Q: What does DFT (r2SCAN) give for cesium aluminum hydride (CsAlH₂) [No. 63]?
A: The calculated minimum direct band gap is 1.029 eV.

Q: What does DFT (PBEsol) give for rubidium sodium lithium hydride (Rb₂Na₃LiH₆) [No. 5] (remark: doubtful: the cell and its end members may not have kept one structure)?
A: The E_mix (ref. RbNa₂H₃ and RbLi₂H₃, both Immm) is 11.19 meV per atom.

Q: What does DFT (PBEsol) give for ordered Mg₀.₂₅Cd₀.₇₅S [No. 215]?
A: The ε(0) is 8.8.

Q: What does DFT (r2SCAN) give for barium cadmium oxide (BaCdO₂) [No. 152] (remark: without LO-TO splitting)?
A: The highest optical phonon frequency at Γ is 551 1/cm.

Q: What does WC give for nickel metasilicate [No. 148] (-2.25% strain along [0001], no Poisson relaxation)?
A: The largest atomic spin magnetic moment is 1.577 μB.

Q: What does MACE-MPA-0 (machine-learned potential) give for Ge3Se2Te [P21/m] (remark: doubtful: the cell's symmetry or starting geometry may have kept it from a lower structure)?
A: The formation energy is -0.17 eV atom⁻¹.

Task: estimate the DFT (r2SCAN) result for HgAg₂GeTe₄ [No. 121].
Answer: highest Γ-point phonon frequency of the simulation cell 217.8 1/cm

Q: What does DFT (PBEsol) give for HfNa₂SO₆ [No. 148]?
A: The lowest optical-branch frequency at the BZ center (negative for an imaginary mode) is 60.01 1/cm, the mean electronic dielectric constant ε∞ is 4.135, the direction-averaged n(0) is 2.033 and the extraordinary minus ordinary refractive index is 0.000.

Task: estimate the DFT (r2SCAN) result for Ca4ClF7 [Pm].
Answer: density ρ 2.973 g cm⁻³, average nearest-neighbor distance 2.292 Å, a-axis length 6.140 Å, b lattice parameter 3.718 Å, unit-cell edge length c 8.136 Å and lattice angle β of the conventional cell 98.62 °

Task: estimate the SevenNet-l3i5 (machine-learned potential) result for FePtP [P4/nmm].
Answer: GH 38.32 GPa, isotropic Young's modulus in the Voigt–Reuss–Hill (VRH) scheme 109.3 GPa, C11 300.9 GPa, C12 164.4 GPa, C13 231.9 GPa and C33 488.6 GPa

Q: What does DFT (PBEsol) give for HgCd₂STe₂ [No. 156]?
A: The C44 is 12.55 GPa, the Voigt-Reuss-Hill Poisson ratio ν_VRH is 0.360, the polycrystalline longitudinal elastic wave velocity vl is 3.177 km s⁻¹, the polycrystalline shear wave velocity is 1.486 km s⁻¹ and the Debye temperature from elastic constants is 158.7 K.

Q: What does HSEsol give for AlIn₂NAs₂ [No. 156]?
A: The calculated band gap is 0.00 eV.

Task: estimate the hybrid DFT (HSE06) result for Sr₂CN₂BrI [No. 8].
Answer: calculated minimum direct band gap 5.379 eV

Q: What does hybrid DFT (HSE06) give for 9R-zinc monosulfide?
A: The calculated band gap is 3.43 eV.
Experimentally, ZnS (sphalerite, F-43m) has a band gap of 3.6 eV.

Task: estimate the optB86b-vdW result for thallium copper hafnium selenide (TlCuHfSe₃) [No. 63] (remark: doubtful: it includes the strain energy of another functional's geometry).
Answer: formation energy -0.86 eV atom⁻¹

Q: What does DFT (r2SCAN) give for Co2AlGe [P4/mmm] (on the lattice of Co2AlSi) (remark: without LO-TO splitting)?
A: The highest optical phonon frequency at Γ is 400 1/cm.